Simulation summary

Task: estimate the DFT-r2SCAN result for Sc6In2ON (#225).
Answer: partial DOS of Sc 3d states at EF per eV and Sc atom 0.90, partial DOS of In 5s states at EF per eV and In atom 0.00, partial DOS of In 5p states at EF per eV and In atom 0.010, partial DOS of O 2p states at EF per eV and O atom 0.036 and partial DOS of N 2p states at EF per eV and N atom 0.019

Q: What does DFT-r2SCAN give for NaPF6 (sodium hexafluorophosphate) (#225)?
A: The sodium electric field gradient (Vzz) is 0.00 ×10²¹ V/m², the phosphorus electric field gradient (Vzz) is 0.00 ×10²¹ V/m², the fluorine electric field gradient (Vzz) is 19.9 ×10²¹ V/m² and the asymmetry parameter η of the F EFG tensor is 0.00.

Q: What does DFT-r2SCAN give for La2TiNbN5 (#36)?
A: The me* along a is 0.31 m_e, the me* along c is 0.63 m_e and the me* along b is 1.4 m_e.

Q: What does DFT-r2SCAN give for GaPO2S2 (#5)?
A: The energy above the ground-state hull is 77 meV atom⁻¹, the cohesive energy (E_coh) is 4.32 eV/atom and the mass density is 2.88 g/cm³.

Task: estimate the DFT-HSE06 result for Cu2C4N2H3SCl (#2).
Answer: calculated direct band gap 2.26 eV and calculated band gap including spin-orbit coupling 2.20 eV

Q: What does DFT-r2SCAN give for Ca2Ni4GaGe3 (#115)?
A: The shear modulus G is 41.1 GPa, the E is 109 GPa, the ν is 0.33, the mass density is 6.20 g/cm³, the bulk modulus B is 106 GPa and the universal anisotropic index is 0.62.

Task: estimate the DFT-r2SCAN result for Ca5As2OS (#36).
Answer: average Bader volume of Ca 14.4 Å³, average Bader volume of As 43.1 Å³, average Bader volume of O 18.6 Å³ and average Bader volume of S 32.1 Å³

Task: estimate the r2SCAN+rVV10 result for Hg3SnTe2F6 (#12).
Answer: average Bader volume of Hg 25.8 Å³, average Bader volume of Sn 9.4 Å³, average Bader volume of Te 31.5 Å³ and average Bader volume of F 15.3 Å³

Task: estimate the DFT-r2SCAN result for SrCaPdSi3 (Fmmm).
Answer: small-sphere absorption in water over the 400–700 nm range 14 μm²/μm³ and small-sphere absorption in water over the 700–1350 nm range 8.2 μm²/μm³

Q: What does DFT-r2SCAN give for Zr2Pd9Zn (#123)?
A: The plasma energy is 3.44 eV, the root mean square (RMS) electron velocity on the Fermi surface is 4.06 ×10⁵ m/s, the ρλ is 19.9 ×10⁻¹⁶ Ω m², the minimum unscreened plasma frequency is 2.07 eV, the maximum plasma frequency is 3.95 eV and the ρλ product along the best axis is 16.1 ×10⁻¹⁶ Ω m².

Q: What does r2SCAN+rVV10 give for Ag2InSnTe4 (#121)?
A: The unscreened free-carrier plasma energy ħω_p is 2.04 eV, the lowest bare plasma energy over all polarisations is 1.10 eV, the energy of the lowest plasmon mode is 0.65 eV, the onset of interband transitions is 0.82 eV, the width of the transparency window above the plasmon is 0.17 eV and the total solar absorptance of an opaque surface is 71 %.

Q: What does r2SCAN+rVV10 give for C6H6Cl2N2OPd (P21/c)?
A: The NN O–H separation is 0.99 Å, the NN C–H separation is 1.08 Å, the NN C–N separation is 1.29 Å, the NN Pd–N separation is 1.98 Å, the NN H–Cl separation is 2.22 Å and the NN Pd–Cl separation is 2.30 Å.